Simulation summary

We ran r²SCAN on Os3Hf in contact with a-ZrO2 (remark: a learned potential made the glass) and found that its vacuum WF of the gate electrode with the dielectric removed is 3.81 eV and its work of separation W_sep without relaxation is 3.52 J/m².
When the Y2MoO6(100)/Ga2AsP(001) [zincblende (100)] heterojunction is calculated with r2SCAN+rVV10 with HSE06 band edges, the ΔE_v (film relative to the substrate) is -2.85 eV and the ΔE_c (film relative to the substrate) is -1.27 eV.
When the tungsten disilicide/zinc sulfide (110) interface is calculated with r²SCAN, the interface energy per unit area is 1.93 J/m².
When gallium nitride covered by a-Al0.5Zr0.5O1.5N0.17 is calculated with dielectric-dependent PBE0 (remark: a learned potential made the glass), the calculated E_g of the dielectric is 5.36 eV.
We ran r2SCAN+rVV10 on the ZrMo2(111)/gallium fluoride (01-12) interface (remark: this method failed a lab check: work of separation) and found that its separation work is 2.39 J/m².
We ran LDA on Fe5Co4Al in P4/mmm (compare: mixture) and found that its LDA equilibrium volume is 10.67 Å3/atom, its E_f (LDA) is 0.007 eV atom⁻¹ and its largest atomic magnetic moment in the local density approximation is 2.59 μB.
We ran r²SCAN on the (114) Ta3W2SiB2 surface in I4cm, No. 108 and found that its surface energy γ is 3.21 J/m².
We ran r2SCAN+rVV10 on the tin monoxide (001)/Cd2GeAs4(001) interface and found that its separation work is 0.409 J/m², its d_min (film–substrate) is 3.42 angstrom and its potential step due to the interface dipole is -0.195 eV.
We ran r2SCAN+U on YCuO3 in Pbcm and found that its G-modulus is 68 GPa and its Young's modulus E is 175 GPa.
When the iridium oxide (100)/rhombohedral lanthanum aluminate (10-14) interface is calculated with r2SCAN+rVV10, the d_min (film–substrate) is 1.90 angstrom and the potential step due to the interface dipole is 1.32 eV.
When the gold(100)/ruthenium aluminide (100) interface, coincidence cell 4 is calculated with r2SCAN+rVV10, the separation work is 4.25 J/m², the d_min (film–substrate) is 2.82 angstrom and the ΔΦ (film relative to the substrate) is 0.799 eV.
We ran r²SCAN on the (12-31) Hf6NiAlSb surface in P-6, No. 174 (spin polarization neglected) and found that its surface energy γ is 2.00 J/m².
When the cubic lanthanum oxide (110)/gallium phosphide (110) heterojunction is calculated with r2SCAN+rVV10 with HSE06 band edges, the ΔE_v (film relative to the substrate) is -2.54 eV and the ΔE_c (film relative to the substrate) is 0.158 eV.
We ran r2SCAN+rVV10 on Cd(0001) on ZnWO4(010) (wolframite structure) (remark: this method failed a lab check: a work of adhesion's change between two substrates) and found that its ideal work of separation (W_sep) is 0.490 J/m², its interfacial work of adhesion (bounded above by 2γ of the metal) is 0.493 J/m² and its Young contact angle θ_Y is 85.8 deg.
We ran r2SCAN+rVV10 on the gallium arsenide (110)/bismuth sulfide (100) interface and found that its separation work is 0.443 J/m², its d_min (film–substrate) is 2.48 angstrom and its potential step due to the interface dipole is 0.575 eV.
When the boron subphosphide (01-12)/boron subarsenide (01-12) interface is calculated with r2SCAN+rVV10, the separation work is 5.35 J/m², the d_min (film–substrate) is 1.76 angstrom and the potential step due to the interface dipole is 0.101 eV.